Within rev-vdW-DF2//r2SCAN+rVV10, the ligand transfer O* + NbF5 → O-NbF4* + F*, which hands F to a top Hf atom (originally bonded to 6 O) on bare monoclinic HfO2(-111) (1.31 nm² cell) (remark: not checked against measurements; a higher saddle may lie on the way) is found to have an activation barrier (from the adsorbed state) of 0.45 eV, a transition-state energy (relative to the separated reactants) of -2.50 eV and a reverse barrier of 0.33 eV. The etch step (*Ge)GeF3 + HF(g) → *GeH + GeF4(g) (HF breaking the last Ge-Ge back bond; once the site has reacted with 2 HF) on Ge(111) surface with each topmost Ge atom bonded to one H atom (computational cell spanning 1.25 nm² in the surface plane) was studied in RPBE//r2SCAN+rVV10 (remark: r2SCAN+rVV10 missed its lab check on barriers; a barrierless path may exist; other bonds change too), where its activation barrier (from the adsorbed state) equals 2.23 eV and its transition-state energy (relative to the separated reactants) equals 2.10 eV.